Calculations on a substitutional tantalum impurity (Ta$_\text{Si}$) in silicon (Si) (charge 0, spin 1/2, about D2d symmetry, nucleus: Si with 4 Si at 2.35 to 2.36 Å, 3.9 Å from the atom with the most spin, mean of 8 alike) with DD-PBE0 on HSE06 geometries yield an atomic spin population (Voronoi partitioning) of 0.013 electrons. With r²SCAN on HSE06 geometries, we obtain for interstitial iron (Fe$_\text{i}$) in 4H-silicon carbide (4H polytype, charge +1, spin 3/2, about C3v symmetry, nucleus: C with 4 Si at 1.86 to 2.01 Å and 1 Fe at 2.09 Å, 2.09 Å from the atom with the most spin, mean of 3 alike) an atomic spin population (Voronoi partitioning) of 0.049 electrons. With r²SCAN on HSE06 geometries, we obtain for the oxygen–carbon complex (O$_\text{N}$–C$_\text{Si}$) in beta-silicon nitride (space group P6$_{3}$/m) (charge 0, spin 1/2, on the N site with 3 Si at a mean 1.73 Å, about Cs symmetry, nucleus: C with 3 N at 1.44 to 1.46 Å, part of the defect and with the most spin) an atomic spin population (Voronoi partitioning) of 0.647 electrons. With HSE06, we obtain for a zirconium interstitial (Zr$_\text{i}$) in monoclinic zirconia (charge -1, spin 1/2, about C1 symmetry, nucleus: Zr with 7 O at 2.14 to 2.31 Å and 1 Zr at 2.67 Å, with the most spin) an atomic spin population (Voronoi partitioning) of 0.305 electrons, a net s-electron spin within the atom's projector augmented-wave sphere of 0.030 electrons, an atomic p spin population ρ$_{p}$ (PAW sphere) of 0.004 electrons, an atomic d spin population ρ$_{d}$ (PAW sphere) of 0.207 electrons and an atomic f spin population ρ$_{f}$ (PAW sphere) of 0.001 electrons. Calculations on Si on Hf's site next to a vacancy of O in monoclinic HfO2 (space group P21/c) (charge +1, spin 1/2, on the O site with 3 Hf at a mean 2.08 Å, about C1 symmetry, nucleus: Hf with 7 O at 2.02 to 2.36 Å, 3.46 Å from the atom with the most spin) with DD-PBE0 on HSE06 geometries (remark: this charge is never the stable one) yield an atomic spin population (Voronoi partitioning) of 0.004 electrons. Calculations on interstitial Fe in alpha-quartz SiO2 (space group P3221) (charge +2, spin 2, about C1 symmetry, nucleus: Fe with 5 O at 2.00 to 2.31 Å, part of the defect and with the most spin) with DD-PBE0 on HSE06 geometries yield an atomic spin population (Voronoi partitioning) of 3.787 electrons. With r²SCAN on HSE06 geometries, we obtain for the vacancy–carbon complex (V$_\text{O}$–C$_\text{N}$) in disilicon dinitride oxide (Si$_{2}$N$_{2}$O) (space group Cmc2$_{1}$) (charge 0, spin 1/2, about C1 symmetry, nucleus: Si with 1 O at 1.63 Å and 3 N at 1.71 to 1.73 Å, 4.43 Å from the atom with the most spin) an atomic spin population (Voronoi partitioning) of 0.003 electrons.